Calculated properties

Compound & Space group & Functional & Shear modulus (Hill average) [GPa] & Young's modulus (Hill average) [GPa] & Elastic constant C11 [GPa] & Elastic constant C12 [GPa] & Elastic constant C44 [GPa] & Poisson's ratio (Hill average) \\
\hline
LaCu4In & F-43m & vdW-DF3-opt1 & 40.02 & 106.6 & 146.3 & 85.33 & 48.00 & 0.332 \\